DFT results

At the PET-OMat-S (machine-learned potential) level, Ag$_{4}$Ca$_{2}$GeSn$_{3}$ (Amm2) shows a cell volume per atom of 24 Å³/atom.

At the PET-OMat-S (machine-learned potential) level, WRu2Zn (Fm-3m) shows a cell volume per atom of 14 Å³/atom.